DFT results

Within RPBE//r²SCAN+rVV10, the removal of one surface atom as SiCl(g) on 4H-SiC(0001) terminated by one H per top-layer Si atom, after adsorption of 3.1 HCl nm⁻² (0.98 nm² surface cell) (remark: not checked against measurements; a rebuilt layer, which a real surface needn't reach; an upper bound; on the hexagonally stacked one of this polytype's two terraces) is found to have a lowest removal energy found among the sites, with any ligands supplied by the surface of 7.28 eV.
The removal of one surface atom as GeS(g) on Ge(100)-p(2×2) + 1.6 S/nm², adsorbed on the bare buckled-dimer surface (1.28 nm² surface cell) was studied in HSE06//r²SCAN+rVV10 (remark: not checked against measurements; a rebuilt layer, which a real surface needn't reach; an upper bound), where its lowest removal energy found among the sites, with any ligands supplied by the surface equals 1.62 eV.